MoMn2Al5 [I4/mmm, No. 139]; DFT (PBEsol); average volume per atom 13.8 Å3/atom